{"compound": "gaseous GaF", "system": "name: gallium monofluoride", "method": "ωB97M-V//ωB97X-D3(BJ)", "remark": "not checked against measurements", "adiabatic ionization energy [eV]": 10.62}
{"compound": "layered Ruddlesden-Popper perovskite Ca₂HfO₄", "system": "(001) film at -2% biaxial strain, space group Pbca, the ideal Ruddlesden-Popper cell's axes a ≤ b", "method": "r²SCAN+rVV10", "remark": "this method missed its lab check; r2SCAN+rVV10 missed a lab check of how strain shifts anatase's soft mode", "soft-mode frequency along a [cm-1]": 90, "soft-mode frequency along b [cm-1]": 90, "soft-mode frequency along c [cm-1]": 202, "soft-mode share of the ionic permittivity along a": 0.16, "soft-mode share of the ionic permittivity along b": 0.16, "soft-mode share of the ionic permittivity along c": 0.38}